Computed values

Er2NiSn6 (Cmmm), (010) surface, no spin / r2SCAN / surface energy 0.89 J/m²
tetragonal ZnCo<sub>2</sub>Si (P4/mmm, no. 123) / r2SCAN / volume 10.9 Å³ per atom
HfMnCo4 (F-43m) / r2SCAN / largest atomic moment 3.76 μB / magnetisation 1.44 T / size of the spin polarisation at Fermi level 62 % / lead of parallel spins over the best other order 97 meV per magnetic atom
AlMnCu<sub>2</sub> Heusler alloy (Fm-3m, no. 225) / r2SCAN / density 6.74 g/cm³ / energy above competing phases -2 meV/atom / cohesive energy 3.88 eV/atom / states at Fermi level 0.30 per eV per atom [experiment: density 6.55 g/cm³ (bcc, 298 K)]
rhombohedral Y<sub>2</sub>CS (R-3m, no. 166) / HSE06 / volume 18.9 Å³ per atom
MgBeGe2As4 (I-4) / HSE06 / calculated band gap 1.27 eV
cubic Al<sub>2</sub>Ta<sub>3</sub>N (P4<sub>1</sub>32, no. 213) / r2SCAN / net magnetic moment 0.00 μB per atom
orthorhombic SnCuCa (Imm2, no. 44) / r2SCAN / width of the hyperbolic range of photon energy 0.00 eV / chroma C* 7 / lightness L* 78 / redness a* -7 / yellowness b* 0.0 / least plasma energy over polarisations 2.37 eV
Sr2Y2O5 (Cmce) / HSE06 / calculated least direct gap 5.15 eV / calculated band gap with spin-orbit coupling 5.12 eV / density 5.68 g/cm³ / energy above competing phases 104 meV/atom
orthorhombic HfC<sub>2</sub>N<sub>4</sub> (Pbcn, no. 60) / HSE06 / net magnetic moment 0.00 μB per atom
NbCuGe (P4/nmm) / r2SCAN, for the best-conducting or the mean polarisation (remark: above a zero of ε1 at 0.31 eV that is too damped to count) / energy of the lowest plasmon for the best-conducting or the mean polarisation 19.49 eV
tetragonal HgF (I4/mmm, no. 139) / r2SCAN+D4 / shear modulus 17 GPa / Young's modulus 45 GPa